Calculated properties

RPBE//rev-vdW-DF2 gives the reaction CH3CH2I* → CH2CH2I* + H* on Ru(0001) precovered with 1.3 hfac per nm² (1.59 nm² cell, hfac: hexafluoroacetylacetonate) (remark: a reactant or product has no intact minimum; the clean surface's cell may differ in width; the clean surface's value is doubtful; further bonds break past the saddle) an energy of the transition state less that on the clean surface, both relative to the gas of -0.05 eV. optB88-vdW//rev-vdW-DF2 predicts that the reaction HCOOH* → HCOO* + H* on Rh(111) precovered with 9.9 F per nm² (1.01 nm² cell) (remark: the same calculation in rev-vdW-DF2 missed its lab check on clean surfaces' barriers; the barrier may be too high, as the path starts above the reactants' lowest state; the clean surface's value is doubtful) has an energy of the transition state less that on the clean surface, both relative to the gas of 0.44 eV.